| Formula | Symmetry | Case | Functional | Result |
|---|---|---|---|---|
| HfZrCN | R3m | -3.6% biaxial strain in the (10-10) plane, other dimensions held | PBEsol | mean distance to the nearest neighbour 2.216 Å; shortest distance from N to its first shell of neighbours 2.208 Å; longest distance from N to its first shell of neighbours 2.287 Å |
| ordered Zr0.5Ti0.5Si | No. 11 | +1% biaxial strain in (100), no Poisson relaxation | PBE | mean distance to the nearest neighbour 2.566 Å; shortest distance from Ti to its first shell of neighbours 2.634 Å; longest distance from Ti to its first shell of neighbours 2.875 Å |
| ordered HgS0.75Se0.25 | No. 156 | with the lattice vectors of Cd4S3Se | r2SCAN | mean distance to the nearest neighbour 2.562 Å; mean distance from the Hg site to its 4 nearest neighbours 2.577 Å |
| Cl3Ni3P3Te | No. 146 | +1.6% strain along [0001], no Poisson relaxation | PBE+D3(BJ) | mean distance to the nearest neighbour 2.258 Å; shortest distance from Ni to its first shell of neighbours 2.124 Å; longest distance from Ni to its first shell of neighbours 2.413 Å |